amorphous In-Ga-Zn oxide (In:Ga:Zn = 2:1:1), O atom (neighbours In at 2.05 Å (which has 5 O), In at 2.15 Å (5 O), Zn at 2.20 Å (4 O), In at 2.23 Å (6 O); 2.61 Å from the defect) at interstitial H (charge -1; as H on metal; nearest metals Zn at 1.7 Å, In at 1.9 Å, In at 2.6 Å, Zn at 2.7 Å and In at 3.0 Å)
functional: LAK ΔSCF on r2SCAN geometries
remark: not checked against measurements; a learned potential made the glass; usually not the lowest form at this charge; without the cell's charged background, about 0.2 eV higher per unit of positive charge
core-level O 1s binding-energy shift (relative to its element's mean in the defect-free film): -0.49 eV